Computed values

HCOOH adsorbed on the Ir (111) facet
functional: rev-vdW-DF2
remark: this method missed its lab check
adsorbate binding energy (negative = attractive): -0.74 eV
energy of formation from H2O(g), CH4(g) and H2(g): 1.23 eV

TiI4 on the Si(100)-(2×1):Cl surface, one Cl on every dimer atom, non-dissociative adsorption, θ = 0.85 nm⁻²
functional: HSE06-D3//r²SCAN+rVV10
remark: not checked against measurements; at best metastable, as a reacted form is lower in r2SCAN+rVV10
electronic adsorption energy ΔE_ads, exothermic negative: -0.63 eV